DFT results

Task: estimate the hybrid DFT (HSE06) result for Re incorporated on the Si sublattice in 4H-SiC (4H polytype, charge +2, spin 1/2, on the quasi-cubic site of Si, about C1 symmetry, nucleus: Si with 4 C at 1.86 to 1.92 Å, 3.15 Å from the atom with the most spin, mean of 2 alike) (remark: the isotropic part lacks core polarization).
Answer: isotropic part of the ²⁹Si hyperfine tensor -25.1 MHz and silicon-29 dipolar hyperfine coupling constant (A∥ − A_iso)/2 -2.75 MHz

Task: estimate the r²SCAN on HSE06 geometries result for a defect pair of Sn at a substitutional site and Se at a substitutional site in Si (charge +1, spin 1/2, about C3v symmetry, nucleus: Si with 4 Si at 2.35 to 2.36 Å, 8.15 Å from the atom with the most spin, mean of 3 alike) (remark: probably depends on the cell's size; the isotropic part lacks core polarization).
Answer: isotropic part of the ²⁹Si hyperfine tensor -8.98 MHz and silicon-29 dipolar hyperfine coupling constant (A∥ − A_iso)/2 -0.21 MHz

Task: estimate the hybrid DFT (HSE06) result for a defect pair of Al incorporated on the Si sublattice and Al incorporated on the Si sublattice in HfSiO4 (I41/amd, No. 141) (charge -1, spin 1/2, about Cs symmetry, nucleus: Si with 4 O at 1.62 to 1.63 Å, 3.95 Å from the atom with the most spin) (remark: this charge is never the stable one; the isotropic part lacks core polarization).
Answer: isotropic part of the ²⁹Si hyperfine tensor 1.12 MHz and silicon-29 dipolar hyperfine coupling constant (A∥ − A_iso)/2 -0.21 MHz

Task: estimate the DD-PBE0 on HSE06 geometries result for a defect pair of a Si antisite on the N site and O incorporated on the N sublattice in β-Si3N4 (charge -1, spin 1/2, on the N site with 3 Si at a mean 1.74 Å and the N site with 3 Si at a mean 1.74 Å, about C1 symmetry, nucleus: Si with 3 N at 1.75 to 1.78 Å, with the most spin) (remark: the isotropic part lacks core polarization).
Answer: isotropic part of the ²⁹Si hyperfine tensor -1062 MHz and silicon-29 dipolar hyperfine coupling constant (A∥ − A_iso)/2 -48.5 MHz

Q: What does DD-PBE0 on HSE06 geometries give for a defect pair of Ti incorporated on the Zr sublattice and Si incorporated on the Zr sublattice in baddeleyite (ZrO2) (charge +1, spin 1/2, about C1 symmetry, nucleus: Si with 4 O at 1.64 to 1.68 Å, part of the defect, 2.83 Å from the atom with the most spin) (remark: a lower, rearranged state exists; the isotropic part lacks core polarization)?
A: The isotropic part of the ²⁹Si hyperfine tensor is 18.7 MHz and the silicon-29 dipolar hyperfine coupling constant (A∥ − A_iso)/2 is 0.70 MHz.

Task: estimate the r²SCAN on HSE06 geometries result for a defect pair of a B-site vacancy and Si incorporated on the B sublattice in zinc-blende BN (charge +1, spin 3/2, about Cs symmetry, nucleus: Si with 4 N at 1.65 to 1.71 Å, part of the defect, 4.03 Å from the atom with the most spin) (remark: the isotropic part lacks core polarization).
Answer: isotropic part of the ²⁹Si hyperfine tensor 3.89 MHz and silicon-29 dipolar hyperfine coupling constant (A∥ − A_iso)/2 -0.34 MHz

Task: estimate the hybrid DFT (HSE06) result for a defect pair of Cu at an interstitial site and Si incorporated on the Hf sublattice in m-HfO2 (charge 0, spin 1/2, about C1 symmetry, nucleus: Si with 3 O at 1.64 to 1.67 Å, 1 Cu at 2.16 Å and 1 Hf at 2.85 Å, part of the defect, 2.16 Å from the atom with the most spin) (remark: the isotropic part lacks core polarization).
Answer: isotropic part of the ²⁹Si hyperfine tensor -804 MHz and silicon-29 dipolar hyperfine coupling constant (A∥ − A_iso)/2 -34.1 MHz

Q: What does PBEsol on HSE06 geometries give for C on N's site next to O on N's site in Si2N2O (Cmc21) (charge +1, spin 1/2, about C1 symmetry, nucleus: Si with 2 O at 1.59 to 1.78 Å, 1 N at 1.69 Å and 1 C at 1.79 Å, 1.79 Å from the atom with the most spin) (remark: the isotropic part lacks core polarization)?
A: The isotropic part of the ²⁹Si hyperfine tensor is 37.6 MHz and the silicon-29 dipolar hyperfine coupling constant (A∥ − A_iso)/2 is -1.40 MHz.

Task: estimate the r²SCAN on HSE06 geometries result for a defect pair of Sn incorporated on the Si sublattice and P incorporated on the Si sublattice in quartz (SiO2) (P3221, No. 154) (charge 0, spin 1/2, about C1 symmetry, nucleus: Si with 4 O at 1.59 to 1.63 Å, 3.34 Å from the atom with the most spin) (remark: the isotropic part lacks core polarization).
Answer: isotropic part of the ²⁹Si hyperfine tensor -18.7 MHz and silicon-29 dipolar hyperfine coupling constant (A∥ − A_iso)/2 -1.09 MHz

Q: What does PBEsol on HSE06 geometries give for a defect pair of Si incorporated on the La sublattice and N incorporated on the O sublattice in A-La2O3 (charge +3, spin 1/2, on the O site with 4 La at a mean 2.39 Å, about C1 symmetry, nucleus: Si with 3 O at 1.63 to 1.64 Å and 1 N at 1.82 Å, part of the defect, 1.82 Å from the atom with the most spin) (remark: the isotropic part lacks core polarization)?
A: The isotropic part of the ²⁹Si hyperfine tensor is 21.3 MHz and the silicon-29 dipolar hyperfine coupling constant (A∥ − A_iso)/2 is -1.07 MHz.

Task: estimate the r²SCAN on HSE06 geometries result for a defect pair of N incorporated on the O sublattice and La incorporated on the Zr sublattice in zircon-type ZrSiO4 (charge +1, spin 1/2, about C1 symmetry, nucleus: Si with 3 O at 1.59 to 1.60 Å and 1 N at 1.81 Å, 1.81 Å from the atom with the most spin) (remark: a lower, rearranged state exists; the isotropic part lacks core polarization).
Answer: isotropic part of the ²⁹Si hyperfine tensor 4.95 MHz and silicon-29 dipolar hyperfine coupling constant (A∥ − A_iso)/2 -2.73 MHz

Q: What does DD-PBE0 on HSE06 geometries give for Pd incorporated on the Si sublattice in zinc-blende SiGe (an ordered alloy, charge +1, spin 1/2, about C3v symmetry, nucleus: Si with 4 Ge at 2.40 Å, 5.99 Å from the atom with the most spin, mean of 3 alike) (remark: sensitive to the k-mesh; the isotropic part lacks core polarization)?
A: The isotropic part of the ²⁹Si hyperfine tensor is -7.65 MHz and the silicon-29 dipolar hyperfine coupling constant (A∥ − A_iso)/2 is -1.91 MHz.

Task: estimate the DD-PBE0 on HSE06 geometries result for a defect pair of W incorporated on the Hf sublattice and Si incorporated on the Hf sublattice in ZrHfO4 (Pc, No. 7) (polar orthorhombic phase, Hf and Zr in alternate (001) planes, charge 0, spin 1, about C1 symmetry, nucleus: Si with 4 O at 1.65 to 1.70 Å, part of the defect, 4.15 Å from the atom with the most spin) (remark: the isotropic part lacks core polarization).
Answer: isotropic part of the ²⁹Si hyperfine tensor -0.55 MHz and silicon-29 dipolar hyperfine coupling constant (A∥ − A_iso)/2 -0.26 MHz